Simulation summary

cubic MnLiK$_{2}$H$_{6}$ (space group Fm$\bar{3}$m, no. 225)
functional: r2SCAN meta-GGA
volume: 12.3 Å³ per atom

orthorhombic Li$_{2}$KSb (space group Pmmn, no. 59)
functional: r2SCAN+rVV10
volume: 27.0 Å³ per atom

AgCdF3 (silver cadmium fluoride) (space group #161)
functional: r2SCAN meta-GGA
volume: 15.0 Å³ per atom

hexagonal HgNiPr (space group P$\bar{6}$2m, no. 189)
functional: r2SCAN meta-GGA
volume: 21.2 Å³ per atom